A sheet of GaTe was studied in HSE06@PBE, where its ionization potential equals 5.67 eV.

A freestanding sheet of TiSnS4 (at the lattice parameters of ZrSnS4) was studied in PBE, where its ionization potential equals 6.60 eV.

A sheet of NbWReS6 (+0.5% uniaxial strain in its plane, at right angles to a shortest lattice vector) was studied in HSE06@PBE, where its ionization potential equals 5.96 eV.

Within LAK, a sheet of Sb2Se3 (on the lattice of Sb2S3) is found to have an ionization potential of 5.08 eV.

Within revPBE, a freestanding sheet of TlGaSSe (remark: doubtful) is found to have an ionization potential of 5.34 eV.

Within HSEsol, a sheet of InSbSe3 (remark: doubtful) is found to have an ionization potential of 6.31 eV.

A freestanding sheet of WSSe was studied in HSE03 (remark: doubtful), where its ionization potential equals 6.06 eV.

Within PBEsol, a sheet of SnBiSbTe4 is found to have an ionization potential of 5.08 eV.